Calculated properties

r2SCAN run on LaRhAg in Cmcm finished: absorption cross section per particle volume (C_abs/V) for a small sphere immersed in water, 400 to 700 nm = 15 μm²/μm³, absorption cross section per particle volume (C_abs/V) for a small sphere immersed in water, 700 to 1350 nm = 5.3 μm²/μm³
r2SCAN run on LuPdIn in P6̄2m finished: absorption cross section per particle volume (C_abs/V) for a small sphere immersed in water, 400 to 700 nm = 19 μm²/μm³, absorption cross section per particle volume (C_abs/V) for a small sphere immersed in water, 700 to 1350 nm = 5.7 μm²/μm³
r2SCAN run on Mg₈IrIn₂ in Immm finished: absorption cross section per particle volume (C_abs/V) for a small sphere immersed in water, 400 to 700 nm = 11 μm²/μm³, absorption cross section per particle volume (C_abs/V) for a small sphere immersed in water, 700 to 1350 nm = 5.2 μm²/μm³
r2SCAN run on Ca₃Mg₂Ag₆ in Im3̄m finished: absorption cross section per particle volume (C_abs/V) for a small sphere immersed in water, 400 to 700 nm = 38 μm²/μm³, absorption cross section per particle volume (C_abs/V) for a small sphere immersed in water, 700 to 1350 nm = 2.7 μm²/μm³
r2SCAN run on TaPdPtCu in I4̄m2 finished: absorption cross section per particle volume (C_abs/V) for a small sphere immersed in water, 400 to 700 nm = 8.6 μm²/μm³, absorption cross section per particle volume (C_abs/V) for a small sphere immersed in water, 700 to 1350 nm = 4.2 μm²/μm³
r2SCAN run on TaNbMnFe in F4̄3m finished: absorption cross section per particle volume (C_abs/V) for a small sphere immersed in water, 400 to 700 nm = 8.8 μm²/μm³, absorption cross section per particle volume (C_abs/V) for a small sphere immersed in water, 700 to 1350 nm = 3.5 μm²/μm³
r2SCAN run on ordered Zr₀.₅Ti₀.₅Al₂ in F4̄3m finished: absorption cross section per particle volume (C_abs/V) for a small sphere immersed in water, 400 to 700 nm = 12 μm²/μm³, absorption cross section per particle volume (C_abs/V) for a small sphere immersed in water, 700 to 1350 nm = 3.6 μm²/μm³
r2SCAN run on Ni₆Zn₅Al in P2/m finished: absorption cross section per particle volume (C_abs/V) for a small sphere immersed in water, 400 to 700 nm = 26 μm²/μm³, absorption cross section per particle volume (C_abs/V) for a small sphere immersed in water, 700 to 1350 nm = 5.4 μm²/μm³
r2SCAN run on LiPaNi₄ in F4̄3m finished: absorption cross section per particle volume (C_abs/V) for a small sphere immersed in water, 400 to 700 nm = 12 μm²/μm³, absorption cross section per particle volume (C_abs/V) for a small sphere immersed in water, 700 to 1350 nm = 3.9 μm²/μm³
r2SCAN run on ZrVRh₆ in P4/mmm finished: absorption cross section per particle volume (C_abs/V) for a small sphere immersed in water, 400 to 700 nm = 8.7 μm²/μm³, absorption cross section per particle volume (C_abs/V) for a small sphere immersed in water, 700 to 1350 nm = 2.4 μm²/μm³
r2SCAN+rVV10 run on La₆BiAs₃P₂ in C2/m finished: absorption cross section per particle volume (C_abs/V) for a small sphere immersed in water, 400 to 700 nm = 10 μm²/μm³, absorption cross section per particle volume (C_abs/V) for a small sphere immersed in water, 700 to 1350 nm = 4.9 μm²/μm³
r2SCAN run on Sr₁₂Cu₆In in Im3̄ finished: absorption cross section per particle volume (C_abs/V) for a small sphere immersed in water, 400 to 700 nm = 36 μm²/μm³, absorption cross section per particle volume (C_abs/V) for a small sphere immersed in water, 700 to 1350 nm = 9.0 μm²/μm³